Within PBEsol+U, tetragonal CrKLiO4 (100) (I-4, no. 82) (13.8 Å film) is found to have an electron affinity of 3.24 eV.

The (11-20) surface of Sr2CN2F2 (P-3m1) (10.0 Å film) was studied in HISS, where its electron affinity equals 0.84 eV.